First-principles data

With rigid-ion Morse (force field), we obtain for trigonal CaZnO2 (P3121) (remark: without LO-TO splitting) a highest phonon wavenumber at q = 0 (without LO–TO splitting) of 710 cm⁻¹.

With r2SCAN, we obtain for tetragonal AgAuZnCl4 (I-4) a theoretical band gap of 1.80 eV.

With HISS, we obtain for tetragonal ScTiCu4GaAl (P4/mmm) a density of electronic states g(E) within roughly 0.2 eV on either side of the Fermi level of 0.209 states/eV per atom.

Calculations on rhombohedral Nb2InC (R3m) with PBEsol yield a density of electronic states g(E) within roughly 0.2 eV on either side of the Fermi level of 0.414 states/eV per atom and an average vF of 4.538 10⁵ m/s.

Calculations on orthorhombic BaS3 (Cmcm) with PBEsol yield a ΔHf of -1.11 eV/atom.

Calculations on tetragonal TaNi (P4/nmm) with PBEsol+DMFT yield a long-time d-shell moment in the paramagnet (maximum over sites) of 0.000 Bohr magnetons, a largest instantaneous d-shell magnetic moment of 1.041 Bohr magnetons and a ratio of the quasiparticle effective mass to the band mass of 1.106.

Calculations on tetragonal Ba2GeO4 (I4/mmm) (uniaxially strained by +2% along [001], zero transverse strain) with MACE-MPA-0 (machine-learned potential) yield a strain energy of 2.816 meV per atom and a σ_uniaxial (tensile > 0) of 2.723 GPa.

With LDA, we obtain for hexagonal ordered LiBaP0.5As0.5 (P-6m2) a volume per atom of 24.9 Å³/atom.

Calculations on monoclinic Y2Se3 (C2/c) with PBEsol (remark: doubtful) yield a mean electronic dielectric constant ε∞ of 7.847 and a directionally averaged long-wavelength refractive index of 2.801.

Calculations on hcp Hf (P63/mmc) ((10-10) in-plane biaxial strain of +1%, no out-of-plane cell relaxation) with r2SCAN yield an intrinsic resistivity at 300 K of 28.7 uOhm cm. Experimentally, unstrained Hf (hcp, P63/mmc) has a resistivity of 30 μΩ cm (293 K).

Calculations on trigonal HfNbPtSe6 (P3m1) with mBEEF (remark: doubtful: it includes the strain energy of another functional's geometry) yield a ΔHf of -0.83 eV/atom.

With r2SCAN, we obtain for rhombohedral V3Mo3Ge2 (R32) a ΔHf of -0.36 eV/atom.

With HSE06, we obtain for orthorhombic ordered Ga0.5Al0.5As0.5Sb0.5 (Pmc21) a theoretical band gap of 0.86 eV.

Calculations on Mo3AlGa2Sb3 (Fmm2) (-2.4% biaxial strain in the (100) plane, other dimensions held) with HISS yield a density of electronic states g(E) within roughly 0.2 eV on either side of the Fermi level of 0.045 states/eV per atom, a strain energy of 29.32 meV per atom and an average in-plane normal stress (+ tensile, − compressive) of -12.56 GPa.

With MACE-MPA-0 (machine-learned potential), we obtain for tetragonal ordered Ba0.5Ca0.5InAlTe4 (P422) a volume per atom of 36.8 Å³/atom.

With rev-vdW-DF2, we obtain for orthorhombic ordered Ba2Sb0.5P0.5 (Cmcm) a volume per atom of 40.4 Å³/atom.